Calculations on CdSb₂ (P4₃2₁2, No. 96) with DFT (LDA) yield a mean electron mass of 0.09 electron masses. Calculations on Na₂LaBiTe₄ (P2/m, No. 10) with DFT-PBEsol yield a mean electron mass of 0.23 electron masses. With DFT-PBEsol, we obtain for Ba₂Ca₂O₂SeTe (P3m1, No. 156) a mean electron mass of 0.34 electron masses. Calculations on In4S4TeSe (Imm2) with DFT-PBEsol yield a mean electron mass of 0.23 electron masses. With PBEsol+D3(BJ), we obtain for InAl₃AsSb₃ (Cm, No. 8) a mean electron mass of 0.08 electron masses. With DFT-PBEsol, we obtain for KLaO2 (P63/mmc) (remark: doubtful) a mean electron mass of 0.99 electron masses. Calculations on Cs₂NaLiZn₂Se₄ (C222, No. 21) with DFT (r2SCAN) yield a mean electron mass of 0.23 electron masses. With DFT-PBEsol, we obtain for Cs5Rb3Te4 (Pm) a mean electron mass of 0.26 electron masses. With hybrid DFT (HSE06), we obtain for RbAg₂YCl₆ (R3̄, No. 148) a mean electron mass of 0.49 electron masses. Calculations on Cd₄BeS₄Se (R3m, No. 160) with SG4 yield a mean electron mass of 0.13 electron masses. With AM05+SOC, we obtain for FrScS2 (P63/mmc) a mean electron mass of 0.53 electron masses. With DFT-PBEsol, we obtain for RbZnSb (P6₃/mmc, No. 194) a mean electron mass of 0.05 electron masses. Calculations on bismuth orthoniobate (I4₁/a, No. 88) with DFT-PBEsol yield a mean electron mass of 0.97 electron masses. Calculations on CaCd₇O₈ (P3m1, No. 156) with DFT-PBEsol (remark: doubtful: the gap is so narrow that the bands may be inverted) yield a mean electron mass of 0.07 electron masses. Calculations on Al₆BAs₇ (R3m, No. 160) with DFT (r2SCAN) yield a mean electron mass of 0.12 electron masses. Calculations on Cd₃Mg₂SeTe₄ (R3m, No. 160) with DFT-PBEsol yield a mean electron mass of 0.11 electron masses.